First-principles data

We ran r²SCAN+rVV10 on H₄B₂O₄ (#14) and found that its enthalpy of formation is -1.4 eV per atom. Measurements on H4B2O4 (phase not stated) find a formation enthalpy of -335.6 kcal/mol (single crystal, 298 K, reaction calorimetry).
We ran r²SCAN+rVV10 on Tl4TeSe (P21/m) and found that its enthalpy of formation is -0.4 eV per atom.
We ran r2SCAN on Ba₂Pd₃Al₉ (#15) and found that its enthalpy of formation is -0.5 eV per atom.
When Ni₃VTe₂S₂ (#35) is calculated with r2SCAN, the enthalpy of formation is -0.5 eV per atom.
When C₁₈H₃₄N₄O₆ (#2) is calculated with r²SCAN+rVV10, the enthalpy of formation is -0.4 eV per atom.
When Y₂CoSe (#63) is calculated with r2SCAN, the enthalpy of formation is -1.1 eV per atom.
When Ca2LaPaBi4 (P2/m) is calculated with r²SCAN+rVV10, the enthalpy of formation is -0.9 eV per atom.
We ran r2SCAN on Cs2PuB2O7 (C2/c) and found that its enthalpy of formation is -2.6 eV per atom.
When Ca₂Mg₁₂Pd₇ (#174) is calculated with r2SCAN, the enthalpy of formation is -0.5 eV per atom.
We ran r2SCAN on Y₂AuZn₃Al₄ (#115) and found that its enthalpy of formation is -0.5 eV per atom.
We ran r2SCAN on Ba₂MnZrS₆ (#14) and found that its enthalpy of formation is -1.7 eV per atom.
We ran r²SCAN+U+rVV10 on Na₂MnSnI₆ (#146) and found that its enthalpy of formation is -1.0 eV per atom.
When C13H11NSSe (P-1) is calculated with r²SCAN+rVV10, the enthalpy of formation is 0.1 eV per atom.
When YMgRu (#14) is calculated with r2SCAN, the enthalpy of formation is -0.2 eV per atom.
We ran r²SCAN+rVV10 on C₃₂H₃₀Fe₂N₄O₂ (#2) and found that its enthalpy of formation is 0.0 eV per atom.
We ran r2SCAN on HfNb₃Mn₈ (#8) and found that its enthalpy of formation is -0.1 eV per atom.
When Ca2InIrO6 (P21/c) is calculated with r2SCAN, the enthalpy of formation is -2.1 eV per atom.
When Cs₃PbMn₂Cl₉ (#164) is calculated with r²SCAN+U+rVV10, the enthalpy of formation is -1.9 eV per atom.
When PdS₂O₇ (#14) is calculated with r2SCAN, the enthalpy of formation is -1.1 eV per atom.
We ran r²SCAN+rVV10 on roubaultite (Cu₂U₃O₈(CO₃)₂(OH)₂·4H₂O) and found that its enthalpy of formation is -1.8 eV per atom.
We ran r2SCAN on LaCu₂Sb₂ (#63) and found that its enthalpy of formation is -0.6 eV per atom.
We ran r2SCAN on Hf₂CoAl₃ (#194) and found that its enthalpy of formation is -0.5 eV per atom.
When Ba₂SrMg₃ (#123) is calculated with r2SCAN, the enthalpy of formation is -0.1 eV per atom.
We ran r2SCAN on La₂CoPtN (#123) and found that its enthalpy of formation is -1.0 eV per atom.
When Rb₂AgPbBr₅ (#36) is calculated with r²SCAN+rVV10, the enthalpy of formation is -1.3 eV per atom.
When K₃La₃PaS₈ (#166) is calculated with r²SCAN+rVV10, the enthalpy of formation is -2.1 eV per atom.
We ran r²SCAN+rVV10 on Cs₂VAt₅ (#42) and found that its enthalpy of formation is -1.0 eV per atom.
When PuSF (#129) is calculated with r2SCAN, the enthalpy of formation is -3.1 eV per atom.
We ran r2SCAN on PdAu3Ga2 (C2/m) and found that its enthalpy of formation is -0.2 eV per atom.
When Mg₄Au₅Sn (#123) is calculated with r2SCAN, the enthalpy of formation is -0.5 eV per atom.
When Ru2Rh3Pt (Cmcm) is calculated with r2SCAN, the enthalpy of formation is 0.0 eV per atom.
When K₃CrS₄ (#42) is calculated with r²SCAN+rVV10, the enthalpy of formation is -1.1 eV per atom.